HSE06 + spin-orbit coupling predicts that n-type conduction in ZrAs2O7 in C2/c has a Seebeck coefficient (1e+18 cm⁻³ doping, 300 K) of -554 uV/K, a Seebeck coefficient (1e+19 cm⁻³ doping, 300 K) of -359 uV/K, a Seebeck coefficient (1e+20 cm⁻³ doping, 300 K) of -186 uV/K and a Seebeck coefficient (1e+21 cm⁻³ doping, 300 K) of -59 uV/K.
HSE06 + spin-orbit coupling predicts that n-type conduction in ordered Ba0.5Sr0.5Te in R-3m has a Seebeck coefficient (1e+18 cm⁻³ doping, 300 K) of -482 uV/K, a Seebeck coefficient (1e+19 cm⁻³ doping, 300 K) of -287 uV/K, a Seebeck coefficient (1e+20 cm⁻³ doping, 300 K) of -115 uV/K and a Seebeck coefficient (1e+21 cm⁻³ doping, 300 K) of -29 uV/K.